Task: estimate the ωB97M-V//r2SCAN+rVV10 result for the reaction Zr* + 4 F* + 2 HNMe2(g) → Zr vacancy + ZrF2(NMe2)2(g) + 2 HF(g) at a top Zr atom (originally bonded to 6 F) on amorphous ZrF4 (surface unit cell of 1.39 nm²) (remark: r2SCAN+rVV10 missed its lab check on which materials etch; one site of one small amorphous model).
Answer: overall reaction energy per atom removed 5.32 eV